DFT results

Compound  Symmetry  System  Theory  Remark  Result
CSi3  Pmmn  -  GGA-PBEsol  -  volume 15 Å³/atom
germanium diselenide  Pbcn  -  GGA-PBEsol  -  volume 23 Å³/atom
IrSn4  P3121  -  r2SCAN meta-GGA  -  density of states within about 0.4 eV of the Fermi level 0.234 states/eV per atom; shear modulus (Hill average) 48.26 GPa; Young's modulus (Hill average) 122.8 GPa; elastic constant C11 145.6 GPa; elastic constant C12 60.91 GPa; elastic constant C13 56.07 GPa
VGa2  P6222  -  MACE-MPA-0 (machine-learned potential)  doubtful: the cell is unstable against strain in DFT  elastic constant C44 24.03 GPa; Poisson's ratio (Hill average) 0.343; longitudinal speed of sound in a polycrystal 5.083 km/s; transverse speed of sound in a polycrystal 2.487 km/s; elastic Debye temperature 336.9 K
MnNbO3  R-3c  without spin polarization  HSE06 hybrid DFT  -  calculated band gap 0.0 eV
CaLaSe2  P4/mmm  -0.75% (001) biaxial strain  DFT-LDA  -  density of states within about 0.2 eV of the Fermi level 0.288 states/eV per atom; mean Fermi velocity 8.391 10⁵ m/s; energy relative to the unstrained cell 1.755 meV/atom; mean in-plane stress, positive in tension -1.475 GPa
CrCoPt6  P4mm  -  GGA-PBEsol  -  calculated band gap 0.0 eV
GeBiTe3  P-31m  -  HSE06+D3(BJ)  -  calculated smallest direct gap 0.776 eV
LaPdAs  P-6m2  -  GGA-PBEsol  -  formation energy -1.3 eV/atom
Ba2SnGeO6  P4/mmm  -  MACE-MPA-0 (machine-learned potential)  -  elastic constant C44 98.55 GPa; Poisson's ratio (Hill average) 0.232; longitudinal speed of sound in a polycrystal 6.098 km/s; transverse speed of sound in a polycrystal 3.603 km/s; elastic Debye temperature 497.4 K
Ni2Cu  P-3m1  -  PBEsol+SOC  -  calculated band gap 0.0 eV
MoRu2Ni  P4/mmm  +1.6% [100] uniaxial strain  GGA-PBEsol  -  density of states within about 0.2 eV of the Fermi level 0.696 states/eV per atom; mean Fermi velocity 4.428 10⁵ m/s; energy relative to the unstrained cell 3.280 meV/atom; uniaxial stress, positive in tension 5.157 GPa